{"compound": "the gas-phase dissociative electron attachment e⁻ + GeMe2Br → GeMe2 + Br⁻", "method": "r2SCAN-D4//ωB97X-D3(BJ)", "remark": "not checked against measurements; a structure keeps a stray imaginary mode", "thermodynamic threshold (T = 0 K) [eV]": -0.51}
{"compound": "the gas-phase dissociative ionization e⁻ + InMe2(acac) → InMe(acac)⁺ + CH3 + 2 e⁻", "system": "acac: acetylacetonato", "method": "r2SCAN-D4//ωB97X-D3(BJ)", "remark": "not checked against measurements", "thermodynamic threshold (T = 0 K) [eV]": 8.38}
{"compound": "gas-phase dissociative ionization e⁻ + GaMe2(NHMe) → GaMe2 + NHMe⁺ (rearranged) + 2 e⁻", "method": "r2SCAN-D4//ωB97X-D3(BJ)", "remark": "not checked against measurements", "thermodynamic threshold (T = 0 K) [eV]": 9.64}
{"compound": "gas-phase ion-pair formation e⁻ + Ta(NEt)I3 → Ta(NEt)I2⁺ + I⁻ + e⁻", "method": "PBE0-D3(BJ)//ωB97X-D3(BJ)", "remark": "not checked against measurements", "thermodynamic threshold (T = 0 K) [eV]": 7.92}
{"compound": "the gas-phase dissociative ionization e⁻ + C6F12O → (CF3)2CFCO⁺ + C2F5 + 2 e⁻", "system": "parent molecule: perfluoro(2-methyl-3-pentanone)", "method": "ωB97M-V//ωB97X-D3(BJ)", "thermodynamic threshold (T = 0 K) [eV]": 11.76}
{"compound": "gas-phase dissociative ionization e⁻ + MoCpF → MoF⁺ + Cp + 2 e⁻", "method": "r2SCAN-D4//ωB97X-D3(BJ)", "remark": "not checked against measurements", "thermodynamic threshold (T = 0 K) [eV]": 12.01}
{"compound": "gas-phase dissociative ionization e⁻ + CuCp(PMe3) → CuCp + PMe3⁺ + 2 e⁻", "method": "PBE0-D3(BJ)//ωB97X-D3(BJ)", "remark": "not checked against measurements", "thermodynamic threshold (T = 0 K) [eV]": 9.88}
{"compound": "dissociative electron attachment to gas-phase BrNO yielding Br⁻ and NO", "method": "CCSD(T)//ωB97X-D3(BJ)", "remark": "not checked against measurements", "thermodynamic threshold (T = 0 K) [eV]": -2.17}
{"compound": "the gas-phase ion-pair formation e⁻ + PCl2(OiPr) → PCl2⁻ + OiPr⁺ (rearranged) + e⁻", "method": "PBE0-D3(BJ)//ωB97X-D3(BJ)", "remark": "not checked against measurements", "thermodynamic threshold (T = 0 K) [eV]": 7.79}
{"compound": "the gas-phase dissociative electron attachment e⁻ + GeMe2F2 → GeMe2F⁻ + F", "method": "ωB97M-V//ωB97X-D3(BJ)", "remark": "not checked against measurements", "thermodynamic threshold (T = 0 K) [eV]": 3.93}
{"compound": "the gas-phase dissociative electron attachment e⁻ + WF(NH2) → W(NH2) + F⁻", "method": "ωB97M-V//ωB97X-D3(BJ)", "remark": "not checked against measurements; a ground state's spin is unsure", "thermodynamic threshold (T = 0 K) [eV]": 2.80}
{"compound": "gas-phase dissociative ionization e⁻ + SbH2(OMe) → SbH(OMe) + H⁺ + 2 e⁻", "method": "ωB97M-V//ωB97X-D3(BJ)", "remark": "not checked against measurements", "thermodynamic threshold (T = 0 K) [eV]": 16.18}
{"compound": "gas-phase ion-pair dissociation e⁻ + BFCl₂ → BFCl⁺ + Cl⁻ + e⁻", "method": "PBE0-D3(BJ)//ωB97X-D3(BJ)", "remark": "not checked against measurements", "thermodynamic threshold (T = 0 K) [eV]": 9.55}
{"compound": "reaction CH₂FCN(g) + e⁻ → CHFCN⁺(g) + H(g) + 2e⁻", "system": "parent molecule: fluoroacetonitrile", "method": "PBE0-D3(BJ)//ωB97X-D3(BJ)", "thermodynamic threshold (T = 0 K) [eV]": 13.64}
{"compound": "the gas-phase dissociative electron attachment e⁻ + GeMe3I → GeMe3⁻ + I", "method": "ωB97M-V//ωB97X-D3(BJ)", "remark": "not checked against measurements", "thermodynamic threshold (T = 0 K) [eV]": 1.90}
{"compound": "dissociative electron attachment to gas-phase SiH₂FI yielding SiH₂I⁻ + F", "method": "r2SCAN-D4//ωB97X-D3(BJ)", "remark": "not checked against measurements", "thermodynamic threshold (T = 0 K) [eV]": 4.23}
{"compound": "gas-phase OH⁺ formation via e⁻ + TiCl₂(OH)₂ → TiCl₂(OH) + OH⁺ + 2e⁻", "method": "r2SCAN-D4//ωB97X-D3(BJ)", "remark": "not checked against measurements", "thermodynamic threshold (T = 0 K) [eV]": 17.58}
{"compound": "gas-phase dissociative electron attachment e⁻ + MeOCH2CH2OMe → CH3OCHCH2OCH3⁻ (as loosely held pieces) + H", "system": "parent molecule: 1,2-dimethoxyethane", "method": "CCSD(T)//ωB97X-D3(BJ)", "remark": "not checked against measurements", "thermodynamic threshold (T = 0 K) [eV]": 2.66}
{"compound": "gas-phase ion-pair formation e⁻ + CuH(dmap) → Cu(dmap)⁺ + H⁻ + e⁻", "system": "dmap: 1-dimethylamino-2-propoxo", "method": "PBE0-D3(BJ)//ωB97X-D3(BJ)", "remark": "not checked against measurements", "thermodynamic threshold (T = 0 K) [eV]": 8.61}
{"compound": "gas-phase ion-pair formation e⁻ + AlMe2(OiPr) → AlMe(OiPr)⁺ + CH3⁻ + e⁻", "method": "r2SCAN-D4//ωB97X-D3(BJ)", "remark": "not checked against measurements", "thermodynamic threshold (T = 0 K) [eV]": 9.77}
{"compound": "gas-phase ion-pair formation e⁻ + Ru(CO)2(CNMe) → Ru(CO)2⁺ + CNMe⁻ (as loosely held pieces) + e⁻", "system": "CNMe: methyl isocyanide", "method": "CCSD(T)//ωB97X-D3(BJ)", "remark": "not checked against measurements", "thermodynamic threshold (T = 0 K) [eV]": 9.68}
{"compound": "gas-phase dissociative ionization e⁻ + SiCl2(OiPr) → SiCl(OiPr) + Cl⁺ + 2 e⁻", "method": "r2SCAN-D4//ωB97X-D3(BJ)", "remark": "not checked against measurements", "thermodynamic threshold (T = 0 K) [eV]": 16.04}
{"compound": "gas-phase dissociative ionization e⁻ + MgH(NEtMe) → MgH + NEtMe⁺ (rearranged) + 2 e⁻", "method": "CCSD(T)//ωB97X-D3(BJ)", "remark": "not checked against measurements", "thermodynamic threshold (T = 0 K) [eV]": 8.31}
{"compound": "appearance of H⁺ from gaseous ScH₂(NH₂) under electron impact (co-products: ScH(NH₂) + 2 e⁻)", "method": "r2SCAN-D4//ωB97X-D3(BJ)", "remark": "not checked against measurements", "thermodynamic threshold (T = 0 K) [eV]": 16.67}